DFT results

1. Ti3Rh4Au (No. 166), (10-10) face, 3.8-Å-thick slab: HSE06 near-Fermi-level density of states (DOS, window half-width ≈ 0.2 eV) 0.502 states/eV per atom
2. Ti6Ni7 (No. 166): GAM near-Fermi-level density of states (DOS, window half-width ≈ 0.4 eV) 1.189 states/eV per atom
3. Sc7BiTe2Se2 (No. 1), dopants on nearby sites: PBEsol minimum Bi–Bi separation 4.199 Å
4. SrIrCoB2 (No. 119), (1 0 0) face, 7.5-Å-thick slab: HSE12s E_vac − E_F 3.9 eV
5. BaIrSbO6 (P312), (11-20) surface, 5.3 Å film: r²SCAN magnetization M 0.0 μ_B/atom
6. K2FeGeTe4 (No. 121): PBEsol calculated energy of the lowest unoccupied state relative to the highest occupied state 0.086 eV
7. MoCoGa (No. 107), neutral Mo antisite on the Ga site, 27-atom supercell, elemental reference states: SevenNet-l3i5 (machine-learned potential) (remark: doubtful: it relaxed to a cell whose proportions differ from the given one's by over 8%) formation energy 0.4 eV
8. LaInOSe2 (No. 129), (1 0 0) face, 8.2-Å-thick slab: HSE06 average nearest-neighbour interatomic distance 2.428 Å, extent of the slab's atomic coordinates along the surface normal 7.543 Å, minimum interatomic distance 2.215 Å